Calculated properties

- SrPtBi2 (Cmmm): HISS calculated band-gap energy 0.0 eV
- Rh3PtGa2 (P2/m), ε_biax = +1% in the (001) plane: HISS DOS near EF (about ±0.2 eV) 0.429 states/eV per atom, E_strain 3.466 meV/atom, average in-plane normal stress (+ tensile, − compressive) 3.704 GPa
- Ag6Au2Te3Se (R3): PBEsol formation energy from the elements 0.0 eV atom⁻¹
- RbNaMgO2 (C2/c): r2SCAN calculated minimum vertical band gap 3.446 eV
- NbCoNiSi2 (F222): AM05 (remark: doubtful: it includes the strain energy of another functional's geometry) formation energy referenced to the I4/mmm phases of NbNi2Si2 and NbCo2Si2 13.47 meV/atom
- Mg2Pb3 (R-3m), +2.4% shear strain between [0001] and [11-20]: PET-OMAD-S (machine-learned potential) (remark: without LO-TO splitting) ω_max(Γ) 195 1/cm
- InAlTe2 (I4/mcm): AK13 (remark: doubtful: the gap is so narrow that the bands may be inverted) electron effective mass 0.57 m0
- YInSbAsO8 (I-4m2): PBEsol directionally averaged hole effective mass (harmonic mean) 1.819 m0, Hill-averaged shear modulus GH 51.64 GPa, Hill Young's modulus EH 138.0 GPa, c11 229.2 GPa, c12 62.67 GPa